First-principles data

Mg2Sc2Pd5Pt7 in I-42m
functional: MS1
remark: doubtful: it includes the strain energy of another functional's geometry
mixing enthalpy with respect to P4/mmm MgScPd6 and P4/mmm MgScPt6: -3.749 meV per atom

tetragonal Mg2Sc2Pd3Pt9 in I4/mmm, #139
functional: MS1
remark: doubtful: it includes the strain energy of another functional's geometry
mixing enthalpy with respect to P4/mmm MgScPd6 and P4/mmm MgScPt6: -1.143 meV per atom